Computed values

crystal  case  functional  remark  activation energy from the adsorbed reactant [eV]
surface step Cu(CH3C(O)CHC(CH2)O)* → Cu* + CH3C(O)CHC(CH2)O* on the Al/Cu-terminated η2-CuAl(001) surface (axes b < c < a)  -  r2SCAN+rVV10//rev-vdW-DF2  the same calculation in rev-vdW-DF2 missed its lab check  0.95
elementary step CH3CH2I* ⟶ CH2CH2I* + H* on a Rh(111) surface precovered with hexafluoroacetylacetonate at 1.3 nm⁻²  1.57 nm² cell, hfac: hexafluoroacetylacetonate  RPBE//rev-vdW-DF2  further bonds break past the saddle  1.02